Task: estimate the r²SCAN result for HfCoB3 in Cmcm.
Answer: shear modulus 210 GPa, Young's modulus 499 GPa, Poisson ratio 0.19, density 9.87 g/cm³, hydrostatic bulk modulus 267 GPa and universal anisotropy index 0.06

Q: What does r²SCAN+rVV10 give for ScSb2S4Br in C2/m?
A: The quadrupole coupling size (Br) is 55.1 MHz and the highest NQR line (Br) is 27.6 MHz.

Task: estimate the HSE result for Ce4CmO10 in I4/mmm.
Answer: calculated least direct gap 1.47 eV and calculated band gap with spin-orbit coupling 1.38 eV

Task: estimate the r²SCAN+rVV10 result for USnTe4 in Cmc21.
Answer: electrons per atom (filled shells, Te 5s) 1.8, band centre from the valence band top (filled shells, Te 5s) -10.89 eV, electrons per atom (filled shells, Te 5p) 4.2 and band centre from the valence band top (filled shells, Te 5p) -2.41 eV